Calculated properties

We ran mBEEF on RaIrPtSe5O [P1, #1] (remark: doubtful: it includes the strain energy of another functional's geometry) and found that its energy of mixing ΔE_mix (reference states: RaIrPtO6 and RaIrPtSe6, both in space group P312) is -13.24 meV atom⁻¹.